Calculated properties

* Sc4Ag3Au2 [P-3m1]: r²SCAN colour CIELAB (L*) 73, colour CIELAB (a*) 11, colour CIELAB (b*) 8, colour CIELAB (C*) 13
* ordered LaSe0.75S0.25 [Pm-3m, no. 221]: HSE06 calculated band gap 0.00 eV
* Al3ZnPd12 [P4/mmm, no. 123]: r²SCAN interband ε2 (0.5 eV) 53, interband ε2 (0.75 eV) 33, interband ε2 (1 eV) 28, interband ε2 (1.25 eV) 23, interband ε2 (1.5 eV) 21, interband ε2 (2 eV) 31
* FeGe [Pnma, no. 62]: r²SCAN electrons per atom (filled shells, Fe 3d) 6.8, band centre from the Fermi level (filled shells, Fe 3d) -2.65 eV, electrons per atom (filled shells, Ge 4s) 1.5, band centre from the Fermi level (filled shells, Ge 4s) -9.00 eV, electrons per atom (filled shells, Ge 4p) 2.9, band centre from the Fermi level (filled shells, Ge 4p) -3.85 eV
* Ni16MgCa2 [R3m, no. 160]: r²SCAN nearest neighbours (Ni–Ni) 2.35 Å, nearest neighbours (Mg–Ni) 2.39 Å, nearest neighbours (Ca–Ni) 2.89 Å
* Mg2SrBr6 [P-31m, no. 162]: r²SCAN+rVV10 hole mass (in the ab plane) 15 m_e, hole mass (along c) 1.2 m_e
* Al9Sc2Y [P4/mmm, no. 123]: r²SCAN volume 17.8 Å³ per atom
* Nb4PdS8 [P6_3/mmc, no. 194]: r²SCAN plasma frequency 1.99 eV, rms Fermi velocity 2.05 ×10⁵ m/s, resistivity times mean free path 26.7 ×10⁻¹⁶ Ω m², lowest plasma frequency 1.90 eV, highest plasma frequency 2.14 eV, resistivity times mean free path along best axis 23.3 ×10⁻¹⁶ Ω m²
* Ba3Mn2TaO9 [C2/m]: r²SCAN+U mean spins with what they induce (Mn) 3.5 μB
* RhFeSr2O6 [R-3, no. 148]: r²SCAN+U electrons per atom (filled shells, Fe 3d) 5.7, band centre from the Fermi level (filled shells, Fe 3d) -5.98 eV, electrons per atom (filled shells, Rh 4d) 6.7, band centre from the Fermi level (filled shells, Rh 4d) -4.40 eV, electrons per atom (filled shells, O 2p) 5.1, band centre from the Fermi level (filled shells, O 2p) -3.00 eV
* RhCoAsO6 [P-31c, no. 163]: r²SCAN+U site moments (Co) 2.73 μB, site moments (Rh) 0.68 μB, site moments (O) 0.20 μB
* GaV4AsN2 [P-6m2, no. 187]: r²SCAN energy of formation -0.84 eV per atom
* PuNa2RbF6 [R3, no. 146]: r²SCAN nearest neighbours (Na–F) 2.23 Å, nearest neighbours (Pu–F) 2.29 Å, nearest neighbours (Rb–F) 2.73 Å
* BaPdBi3 [Pmn21]: r²SCAN+rVV10 mean Bader basin volume (Ba) 27.7 Å³, mean Bader basin volume (Pd) 23.2 Å³, mean Bader basin volume (Bi) 34.2 Å³
* Sb3O4F [Cc]: r²SCAN+rVV10 (remark: elastically unstable) elastic constant (C46) -6.2 GPa
* HgLaGe [C2/m, no. 12]: r²SCAN mean Bader charge (La) 1.47 e, mean Bader charge (Hg) -0.55 e, mean Bader charge (Ge) -0.92 e